DFT results

Within r2SCAN+rVV10 shifted to the HSE06 gap, C<sub>8</sub>H<sub>6</sub>CuN<sub>3</sub> (P2<sub>1</sub>/c, monoclinic) is found to have a principal index of refraction at λ = 589 nm with vibration direction 5° from c of 2.15, a refractive index at 589 nm for light polarized along b of 2.23 and a 589 nm index of refraction with vibration direction approximately normal to (100) of 2.28.
Within DFT-r2SCAN, Sr2Au3Zn4Sn (P-4m2) is found to have a free-carrier plasma frequency of 4.62 eV, an rms Fermi velocity ⟨v_F²⟩^(1/2) of 6.19 ×10⁵ m/s, an interconnect figure of merit ρλ of 15.8 ×10⁻¹⁶ Ω m², an ω<sub>p</sub>,min of 2.35 eV, a max. plasma freq. of 5.41 eV and a ρλ product along the best axis of 11.7 ×10⁻¹⁶ Ω m².
Cu2ZnSnTe3Se (Cm) was studied in r2SCAN+rVV10, where its solar absorptivity of the opaque material equals 68 %, its T<sub>vis</sub> of a 10 nm film equals 53 %, its width of the energy range where the principal components of Re ε differ in sign equals 0.00 eV and its avg. Im ε<sub>inter</sub> for λ from 800 to 2500 nm equals 6.4.
Within DFT-r2SCAN, InZnF<sub>5</sub> (C2/c, monoclinic) is found to have an electric field gradient V<sub>zz</sub> at Zn of 4.27 ×10²¹ V/m², a Zn quadrupolar asymmetry parameter η<sub>Q</sub> of 0.17, a modulus of the zinc nuclear quadrupole coupling e²Qq/h of 12.6 MHz, a highest NQR transition frequency for Zn of 3.76 MHz, an electric field gradient V<sub>zz</sub> at In of -11.3 ×10²¹ V/m² and an In quadrupolar asymmetry parameter η<sub>Q</sub> of 0.43.
Within r2SCAN+U, MoTaFeO<sub>6</sub> (P4<sub>2</sub>nm, tetragonal) is found to have a minimum molybdenum–oxygen bond distance d<sub>min</sub> of 1.90 Å, a minimum tantalum–oxygen bond distance d<sub>min</sub> of 1.95 Å and a minimum iron–oxygen bond distance d<sub>min</sub> of 2.03 Å.
Within DFT-r2SCAN, AgPt<sub>5</sub>Fe<sub>4</sub> (P4/mmm, tetragonal) is found to have a magnetization of 1.18 T and a spin polarisation at the Fermi level of -53 %.
ThZn3Ga (I4mm) was studied in DFT-r2SCAN, where its absorptive part of the interband relative permittivity at 0.5 eV equals 29, its absorptive part of the interband relative permittivity at 0.75 eV equals 26, its absorptive part of the interband relative permittivity at 1 eV equals 31, its absorptive part of the interband relative permittivity at 1.25 eV equals 32, its absorptive part of the interband relative permittivity at 1.5 eV equals 30 and its absorptive part of the interband relative permittivity at 2 eV equals 26.
Y<sub>6</sub>AsTe<sub>3</sub>Se<sub>2</sub> (C2/m, monoclinic) was studied in r2SCAN+rVV10, where its calculated electronic band gap equals 0.00 eV.
Within r2SCAN+U, MnBiTeO<sub>6</sub> (P2<sub>1</sub>/c, monoclinic) is found to have a formation energy from the elements of -1.53 eV atom⁻¹.
Sr3Pd3Au (C2/m) was studied in DFT-r2SCAN, where its nearest-neighbour Pd–Pd distance equals 2.60 Å, its minimum palladium–gold bond distance d<sub>min</sub> equals 2.65 Å, its minimum strontium–palladium bond distance d<sub>min</sub> equals 3.19 Å and its minimum strontium–gold bond distance d<sub>min</sub> equals 3.21 Å.
K<sub>5</sub>CsO<sub>2</sub>I<sub>2</sub> (Cmmm, orthorhombic) was studied in r2SCAN+rVV10, where its effective hole mass parallel to b equals 0.53 m0, its hole effective mass along the c axis equals 11 m0 and its a-axis hole effective mass equals 13 m0.
Within DFT-HSE06, disulphur dichloride (S<sub>2</sub>Cl<sub>2</sub>) (Fdd2, orthorhombic) is found to have a calculated direct gap E<sub>g</sub>^dir of 3.82 eV and a calculated E<sub>gap</sub> with SO coupling of 3.77 eV.
Within DFT-r2SCAN, Sr2ZnBi2 (Pbcm) is found to have a r2SCAN band gap before spin-orbit correction of 0.46 eV.
Within r2SCAN+rVV10, MgAc<sub>2</sub>N<sub>2</sub>I<sub>2</sub> (I4/mmm, tetragonal) is found to have a minimum magnesium–nitrogen bond distance d<sub>min</sub> of 2.14 Å, a minimum actinium–nitrogen bond distance d<sub>min</sub> of 2.67 Å and a minimum magnesium–iodine bond distance d<sub>min</sub> of 3.43 Å.
Within r2SCAN+rVV10, BiTm<sub>2</sub>Tl<sub>3</sub>Te<sub>6</sub> (C2/m, monoclinic) is found to have an electron effective mass of 0.23 m0.
MoMgAc<sub>2</sub>O<sub>6</sub> (P-1, triclinic) was studied in r2SCAN+U, where its total magnetic moment per atom equals 0.00 μB per atom.